{"compound": "Sr2Mo4SiGe3C2", "space_group": "I4mm", "method": "BEEF-vdW", "formation energy [eV atom⁻¹]": -0.25}
{"compound": "LiScAlBiO6", "space_group": "#146", "system": "uniaxial [1-100] strain of +3%", "method": "GGA-PBEsol", "remark": "doubtful", "static dielectric constant": 16.2}
{"compound": "CsOsF6", "space_group": "#148", "method": "vdW-DF-cx", "bulk modulus B [GPa]": 14}
{"compound": "NiPd5", "space_group": "#65", "method": "GGA-PBEsol", "N(E) within ~0.2 eV of EF [states/eV per atom]": 1.768, "spin polarisation near the Fermi level [%]": -46.60, "VRH shear modulus G [GPa]": 65.54, "E_VRH [GPa]": 177.6, "largest on-site spin moment [μ_B]": 0.913, "Poisson's ratio (Hill)": 0.355}
{"compound": "MnZnSi", "space_group": "#129", "method": "HISS", "remark": "not the ground state; doubtful", "V/N [Å³ per atom]": 16.2}
{"compound": "Al2In2NP2As", "space_group": "#6", "method": "TPSSh", "V/N [Å³ per atom]": 20.6}
{"compound": "ordered In0.5Ga0.25Al0.25P0.75Sb0.25", "space_group": "#8", "method": "GGA-PBEsol", "V/N [Å³ per atom]": 24.7}
{"compound": "YCu2Al", "space_group": "#166", "method": "r²SCAN", "N(E) within ~0.2 eV of EF [states/eV per atom]": 0.386, "average band velocity magnitude at EF [10⁵ m/s]": 6.502, "orientationally averaged unscreened plasma frequency [eV]": 5.138, "intraband plasma frequency ωp (E ∥ ab) [eV]": 5.733, "intraband plasma frequency ωp (E ∥ c) [eV]": 3.667, "directionally averaged resistivity–mean free path product [10⁻¹⁶ Ω m²]": 13.81}
{"compound": "SrCu2Te2", "space_group": "#139", "system": "uniaxial [100] strain of +2.4%", "method": "HSE12s+SOC", "computed electronic band gap [eV]": 0.99}
{"compound": "ScZrMn4", "space_group": "F-43m", "method": "SevenNet-l3i5 (machine-learned potential)", "VRH shear modulus G [GPa]": 29.81, "E_VRH [GPa]": 84.54, "elastic stiffness constant C11 [GPa]": 190.2, "elastic stiffness constant C12 [GPa]": 162.9, "elastic stiffness constant C44 [GPa]": 49.95, "Poisson's ratio (Hill)": 0.418}
{"compound": "GaB4P4Sb", "space_group": "#44", "method": "r²SCAN", "remark": "without LO-TO splitting", "top zone-centre optical mode [cm-1]": 735}
{"compound": "In5GaAsPSb4", "space_group": "Cm", "system": "-0.5% uniaxial strain along [100]", "method": "GGA-PBEsol", "E(ε) − E(0) [meV per atom]": 0.112, "uniaxial stress (tension positive) [GPa]": -0.230}
{"compound": "ordered Cs0.5Rb1.5Se", "space_group": "#115", "method": "WC", "elastic stiffness constant C13 [GPa]": 9.18, "elastic stiffness constant C33 [GPa]": 25.59, "elastic stiffness constant C44 [GPa]": 5.38, "Poisson's ratio (Hill)": 0.309, "speed of sound (longitudinal, polycrystalline) [km/s]": 2.587, "shear sound speed (polycrystalline) [km/s]": 1.359}
{"compound": "wurtzite CdSe", "space_group": "#186", "system": "-1% isotropic strain within the (10-10) plane", "method": "GGA-PBEsol", "remark": "without LO-TO splitting", "top zone-centre optical mode [cm-1]": 187}
{"compound": "CaRhO6I", "space_group": "#149", "method": "GGA-PBEsol", "frequency of the lowest Γ-point optical mode (negative values denote imaginary frequencies) [cm-1]": 170.2, "one-third of the trace of the high-frequency dielectric tensor": 6.098, "directionally averaged long-wavelength refractive index": 2.469, "ne − no": -0.830}
{"compound": "TaNiGa", "space_group": "I4mm", "method": "r²SCAN", "basal-plane ρλ [10⁻¹⁶ Ω m²]": 10.71, "ρ0 × λ (∥ c) [10⁻¹⁶ Ω m²]": 10.87}